We ran r2SCAN meta-GGA on Sm<sub>4</sub>O<sub>4</sub>Se<sub>3</sub> in Amm2, orthorhombic (at T = 600 K) and found that its lattice thermal conductivity is 2.6 W/(m K), its isotopically pure lattice thermal conductivity is 2.6 W/(m K), its lattice thermal conductivity in 100 nm grains is 2.2 W/(m K), its lattice thermal diffusivity is 1.2 mm²/s, its isochoric heat capacity is 2.08 MJ/(m³ K) and its heat capacity weighted anharmonic linewidth percent of frequency is 3.1.